Simulation summary

| Crystal | System | Functional | Remark | Transition level above valence band of 4H-SiC (0/-1) [eV] |
|---|---|---|---|---|
| O vacancy with added N near the interface of nitrided SiO2 on the polar faces of 4H-SiC | 0.9 Å into nitrided a-SiO2 from interface 1 (Si-face 4H-SiC(0001)/SiO2) | TASK | one site in one model; the same calculation in HSE06 missed its lab check | 0.80 |